Crystal & Symmetry & Case & Functional & Remark & Normalised ideal strength σ$_{id}$/E \\
\hline
SiO$_2$ & P3$_1$21 & trigonal α-quartz lattice, stretched along [0001], other strains unconstrained & DFT (r2SCAN) & this method missed its lab check; in r2SCAN an instability sets in before the peak & 0.793 \\
platinum silicide (Pt$_2$Si) & I4/mmm & under uniaxial tension along [110], all other stress components relaxed & DFT (r2SCAN) & this method missed its lab check & 0.018 \\